Computed values

DFT (r2SCAN) run on GaRh₂Mg₂Sc₅ (P4/mbm) finished: avg. Bader charge (Sc) = 1.37 e, avg. Bader charge (Mg) = 0.58 e, avg. Bader charge (Rh) = -2.93 e, avg. Bader charge (Ga) = -2.15 e
DFT (r2SCAN) run on SnIn₂Pt₂IrY₃ (Amm2) finished: avg. Bader charge (Y) = 1.74 e, avg. Bader charge (Ir) = -1.66 e, avg. Bader charge (Pt) = -1.90 e, avg. Bader charge (In) = 0.09 e, avg. Bader charge (Sn) = 0.05 e
r2SCAN+rVV10 run on HgAg₂Cs₃Cl₉ (P-3m1) finished: avg. Bader charge (Cs) = 0.88 e, avg. Bader charge (Ag) = 0.82 e, avg. Bader charge (Hg) = 0.95 e, avg. Bader charge (Cl) = -0.58 e
DFT (r2SCAN) run on foordite (tin niobate) finished: avg. Bader charge (Sn) = 1.52 e, avg. Bader charge (Nb) = 2.87 e, avg. Bader charge (O) = -1.21 e
DFT (r2SCAN) run on Cr₄MgS₈ (F-43m) finished: avg. Bader charge (Mg) = 1.67 e, avg. Bader charge (Cr) = 1.41 e, avg. Bader charge (S) = -0.91 e
r2SCAN+rVV10 run on Nb₅S₈ (P312) finished: avg. Bader charge (Nb) = 1.57 e, avg. Bader charge (S) = -0.98 e
DFT (r2SCAN) run on VCo6Ga5 (Cmmm) finished: avg. Bader charge (V) = 1.06 e, avg. Bader charge (Co) = -0.39 e, avg. Bader charge (Ga) = 0.26 e
DFT (r2SCAN) run on Pt₄Rh₄Ni (I4/mmm) finished: avg. Bader charge (Ni) = 0.47 e, avg. Bader charge (Rh) = 0.14 e, avg. Bader charge (Pt) = -0.26 e
r2SCAN+rVV10 run on Na2LiTaS4 (P-42m) finished: avg. Bader charge (Na) = 0.87 e, avg. Bader charge (Li) = 0.89 e, avg. Bader charge (Ta) = 2.03 e, avg. Bader charge (S) = -1.16 e
DFT (r2SCAN) run on ZnFe₈Nb₃ (R3m) finished: avg. Bader charge (Nb) = 0.93 e, avg. Bader charge (Fe) = -0.35 e, avg. Bader charge (Zn) = 0.02 e
DFT (r2SCAN) run on Zr₂CrAg₂S₆ (P2/c) finished: avg. Bader charge (Ag) = 0.53 e, avg. Bader charge (Cr) = 1.37 e, avg. Bader charge (Zr) = 2.08 e, avg. Bader charge (S) = -1.10 e
r2SCAN+rVV10 run on OsI₂F₆ (P-1) finished: avg. Bader charge (Os) = 2.75 e, avg. Bader charge (I) = 0.47 e, avg. Bader charge (F) = -0.61 e